Computed values

Formula, Space group, System, Method, Remark, Result
RbF, Fm-3m, -1% uniaxial strain along [110], PET-MAD-S 1.6 (machine-learned potential), -, "energy relative to the unstrained cell 0.256 meV/atom; uniaxial stress, positive in tension -0.319 GPa"
AgInAsCl, I212121, "+2% biaxial strain in the (001) plane, other dimensions held", DFT (PBE), -, "energy relative to the unstrained cell 3.516 meV/atom; mean in-plane stress, positive in tension 1.059 GPa"
Sc5Al3N8, R-3m, -3% uniaxial strain along [1-100], r2SCAN meta-GGA, -, "energy relative to the unstrained cell 12.48 meV/atom; uniaxial stress, positive in tension -13.05 GPa"
rhombohedral Sb, R-3m, -3% biaxial strain in the (10-10) plane, PET-OMat-S (machine-learned potential), -, "energy relative to the unstrained cell 9.968 meV/atom; mean in-plane stress, positive in tension -1.888 GPa"
PbZnSe2, -, "freestanding sheet, +1.5% biaxial strain in its plane", PET-OMat-S+D3(BJ) (machine-learned potential), -, "energy relative to the unstrained cell 3.407 meV/atom; mean in-plane stress, positive in tension 1.052 N/m"
B2 CuZr, -, "+3% biaxial strain in the (111) plane, other dimensions held", EAM (force field), -, "energy relative to the unstrained cell 25.24 meV/atom; mean in-plane stress, positive in tension 7.537 GPa"
Sc2Ge2Se2S3, P3m1, +1% biaxial strain in the (0001) plane, DFT (PBEsol), doubtful: it includes the strain energy of another functional's geometry, energy relative to the unstrained cell 9.058 meV/atom
SrAl4O7, C2/c, -1.2% uniaxial strain along [100], DFT (PBEsol), -, "energy relative to the unstrained cell 0.872 meV/atom; uniaxial stress, positive in tension -1.599 GPa"
LiMnVF6, P42nm, -1.5% biaxial strain in the (110) plane, PET-OMat-S (machine-learned potential), -, "energy relative to the unstrained cell 2.697 meV/atom; mean in-plane stress, positive in tension -2.438 GPa"
TiVSi4, Amm2, -2.4% biaxial strain in the (010) plane, DFT (PBEsol), -, "energy relative to the unstrained cell 12.87 meV/atom; mean in-plane stress, positive in tension -6.446 GPa"
InN, -, +1.5% uniaxial strain along [0001], PET-OMat-S (machine-learned potential), -, "energy relative to the unstrained cell 1.730 meV/atom; uniaxial stress, positive in tension 2.433 GPa"
NbP, I41md, +1.5% biaxial strain in the (110) plane, AM05, -, "energy relative to the unstrained cell 9.478 meV/atom; mean in-plane stress, positive in tension 6.496 GPa"
HCrO2, Pm, "+2.4% uniaxial strain along [001], other dimensions held", SevenNet-l3i5 (machine-learned potential), doubtful, "energy relative to the unstrained cell 3.143 meV/atom; uniaxial stress, positive in tension 4.260 GPa"
Cs2SeBr6, Fm-3m, "+2.4% uniaxial strain along [111], other dimensions held", DFT (PBEsol), -, "energy relative to the unstrained cell 1.100 meV/atom; uniaxial stress, positive in tension 0.468 GPa"
WMoS4, -, "sheet, +1% uniaxial strain in its plane, at right angles to a shortest lattice vector", GFN1-xTB (tight binding), -, "energy relative to the unstrained cell 0.871 meV/atom; uniaxial stress, positive in tension 0.906 N/m"
Al3GaP4, P-43m, +1.6% biaxial strain in the (111) plane, GFN1-xTB (tight binding), -, "energy relative to the unstrained cell 4.728 meV/atom; mean in-plane stress, positive in tension 2.209 GPa"
BiMn2VO7, Cm, +2% biaxial strain in the (001) plane, MACE-MPA-0 (machine-learned potential), -, "energy relative to the unstrained cell 5.755 meV/atom; mean in-plane stress, positive in tension 3.511 GPa"
Sr2ZrTiO6, I4/m, -1.5% biaxial strain in the (110) plane, rigid-ion Morse (force field), -, "energy relative to the unstrained cell 6.084 meV/atom; mean in-plane stress, positive in tension -5.111 GPa"
Cd2TeSe, Cm, -3% uniaxial strain along [010], bond-order (force field), -, "energy relative to the unstrained cell 3.723 meV/atom; uniaxial stress, positive in tension -1.357 GPa"
Na2Sr2CS, P-6, +1.5% uniaxial strain along [0001], SevenNet-l3i5+D3(BJ) (machine-learned potential), -, "energy relative to the unstrained cell 0.794 meV/atom; uniaxial stress, positive in tension 0.783 GPa"
RhCuAl2, P4/mmm, -1% biaxial strain in the (001) plane, PET-OMAD-S (machine-learned potential), -, "energy relative to the unstrained cell 1.012 meV/atom; mean in-plane stress, positive in tension -1.264 GPa"
LiNi2Sn, Fm-3m, +2% biaxial strain in the (110) plane, PET-OMAD-S (machine-learned potential), -, "energy relative to the unstrained cell 6.036 meV/atom; mean in-plane stress, positive in tension 3.610 GPa"
Hf3Zr2S10, -, "freestanding sheet, +0.5% uniaxial strain along a shortest lattice vector", PET-OMat-S (machine-learned potential), -, "energy relative to the unstrained cell 0.220 meV/atom; uniaxial stress, positive in tension 0.355 N/m"
Fe3CoNi8, P2/m, -1.5% biaxial strain in the (010) plane, MEAM (force field), -, "energy relative to the unstrained cell 4.730 meV/atom; mean in-plane stress, positive in tension -4.570 GPa"
ScIn4AlN6, Cm, +1% uniaxial strain along [100], DFT (PBE), -, "energy relative to the unstrained cell 0.683 meV/atom; uniaxial stress, positive in tension 1.562 GPa"
HgZn4S3Se2, Cm, +1% biaxial strain in the (0001) plane, DFT (PBEsol), -, "energy relative to the unstrained cell 1.477 meV/atom; mean in-plane stress, positive in tension 1.188 GPa"
GeSiO4, Cmmm, -3% biaxial strain in the (001) plane, DFT (PBE), -, "energy relative to the unstrained cell 21.29 meV/atom; mean in-plane stress, positive in tension -13.61 GPa"
Cd6S3SeTe2, P3m1, -0.75% uniaxial strain along [11-20], DFT (PBEsol), -, "energy relative to the unstrained cell 0.180 meV/atom; uniaxial stress, positive in tension -0.249 GPa"
YAl3O6, R3, -2.4% uniaxial strain along [0001], MACE-MPA-0 (machine-learned potential), -, "energy relative to the unstrained cell 4.759 meV/atom; uniaxial stress, positive in tension -6.431 GPa"
Zn2Ga3AlO8, R-3m, +1.5% biaxial strain in the (0001) plane, DFT (PBEsol), -, "energy relative to the unstrained cell 5.165 meV/atom; mean in-plane stress, positive in tension 5.593 GPa"
24R-SiC, -, -1.2% uniaxial strain along [1-100], non-SCC DFTB (tight binding), -, "energy relative to the unstrained cell 2.165 meV/atom; uniaxial stress, positive in tension -5.553 GPa"
Sr3ZrTi2O9, P4/mmm, -1% biaxial strain in the (110) plane, rigid-ion Morse (force field), -, "energy relative to the unstrained cell 2.792 meV/atom; mean in-plane stress, positive in tension -3.511 GPa"